{"compound": "Ge3C", "space_group": "P-3m1, #164", "method": "HSE", "stiffness matrix element C33 [GPa]": 274.4, "stiffness matrix element C44 [GPa]": 61.54, "ν_VRH": 0.225, "empirical Vickers hardness estimate [GPa]": 10.14, "longitudinal wave speed cL in a polycrystal [km s⁻¹]": 5.819, "S-wave velocity of the polycrystalline material [km s⁻¹]": 3.467}
{"compound": "NbTiZrN3", "space_group": "P312, #149", "method": "GGA-PBEsol", "stiffness matrix element C33 [GPa]": 611.1, "stiffness matrix element C44 [GPa]": 158.3, "ν_VRH": 0.249, "longitudinal wave speed cL in a polycrystal [km s⁻¹]": 8.481, "S-wave velocity of the polycrystalline material [km s⁻¹]": 4.905, "Debye temperature from elastic constants [K]": 732.7}